Computed values

RbC6HO4Cl2·2H2O (P21/c) was studied in HSE06, where its calculated band gap equals 2.01 eV.

YInTe2 (Amm2) was studied in HSE06, where its calculated band gap equals 0.31 eV.

Within HSE06, orthorhombic SrCu2GeSe4 (#23) is found to have a calculated band gap of 0.76 eV.

Within HSE06, monoclinic C16H13FN2O6 (#4) is found to have a calculated band gap of 4.54 eV.

Within r²SCAN+rVV10, Sr2SeS (P4/nmm) is found to have a calculated band gap of 2.63 eV.

monoclinic Tl5SbSe4 (#12) was studied in HSE06, where its calculated band gap equals 0.46 eV.

rhombohedral LiSr3NbO6 (#167) was studied in HSE06, where its calculated band gap equals 4.89 eV.

Within HSE06, Cr2S3 (P-1) is found to have a calculated band gap of 1.46 eV. In experiments on Cr2S3 (phase not stated), the band gap is 0.9 eV.

Within r²SCAN+U, monoclinic MnFe7(PO4)8 (#6) is found to have a calculated band gap of 1.85 eV.

Within HSE06, Yb6IrO12 (R-3) is found to have a calculated band gap of 1.72 eV.

Within HSE06, Rb2NaI3 (Immm) is found to have a calculated band gap of 4.63 eV.

orthorhombic Pd2Se3 (#63) was studied in HSE06, where its calculated band gap equals 0.96 eV.

orthorhombic BaLaAuTe3 (#62) was studied in HSE06, where its calculated band gap equals 1.38 eV.

monoclinic KC2N2I (#12) was studied in HSE06, where its calculated band gap equals 5.49 eV.

trigonal NaPtF6 (#149) was studied in HSE06, where its calculated band gap equals 1.51 eV.

brannerite-type CdV2O6 (#12) was studied in HSE06, where its calculated band gap equals 3.69 eV.

Within HSE06, monoclinic NbO(PO4) (#14) is found to have a calculated band gap of 4.11 eV.

Within HSE06, orthorhombic ZnScInTe3 (#63) is found to have a calculated band gap of 1.12 eV.

monoclinic CsRb2TcBr8 (#10) was studied in HSE06, where its calculated band gap equals 0.00 eV.

Within HSE06, cubic Ga2SiF6 (#225) is found to have a calculated band gap of 5.46 eV.

Within HSE06, Ca2NbO3N (Cmc21) is found to have a calculated band gap of 4.37 eV.

Sc3O3(PO4) (R3m) was studied in HSE06, where its calculated band gap equals 6.63 eV.

Ba3EuTa2O9 (P-3m1) was studied in HSE06, where its calculated band gap equals 0.82 eV.

Within r2SCAN, cubic La3Co4Si4 (#217) is found to have a calculated band gap of 0.00 eV.

Within HSE06, BiNbF10 (P-1) is found to have a calculated band gap of 4.94 eV.

LiAc3Ru2O9 (P-3m1) was studied in HSE06, where its calculated band gap equals 0.60 eV.

Within HSE06, rhombohedral Cs4Y3USe8 (#166) is found to have a calculated band gap of 0.96 eV.

trigonal Y3Ga5SnO14 (#150) was studied in HSE06, where its calculated band gap equals 5.08 eV.

Within r2SCAN, ZnReF6 (R-3) is found to have a calculated band gap of 2.55 eV.

Na2In2IrO6 (C2/m) was studied in r2SCAN, where its calculated band gap equals 0.07 eV.

Na2Zn3F8 (C2/m) was studied in HSE06, where its calculated band gap equals 6.73 eV.

Rb3AgCo2Cl8 (P-3m1) was studied in r²SCAN+U+rVV10, where its calculated band gap equals 2.86 eV.